First-principles data

Q: What does PBEsol give for Ta3NbP4 in C2 (remark: doubtful: it includes the strain energy of another functional's geometry)?
A: The mixing energy relative to NbP and TaP in the I41md structure is -1.345 meV per atom.

Task: estimate the PBEsol result for TaNb3P4 in C2.
Answer: mixing energy relative to NbP and TaP in the I41md structure -1.226 meV per atom

Q: What does PBEsol give for monoclinic ordered Ta₀.₅Nb₀.₅P in Pc?
A: The mixing energy relative to NbP and TaP in the I41md structure is -1.586 meV per atom.